First-principles data

The band of the O-H stretch of OH bonded to Si (2 modes per cell) at the reacting site after the step Hf-O-H* + HfCl4 → Hf-O-HfCl3* + HCl (earlier: HfCl4 binds at O-H and loses Cl as HCl, then H2O replaces the grafted group's Cl with OH, releasing HCl (three times)) on (101) surface of α-cristobalite SiO2 with 4.9 Q³ silanols/nm² (1.6 nm² cell) was studied in r2SCAN+rVV10 (remark: the product may have lower forms), where its mean bond length ⟨r⟩ of the stretching bonds equals 0.963 Å and its bond-parallel Cartesian force constant k∥ between the two bonded atoms equals 49.5 eV/Å².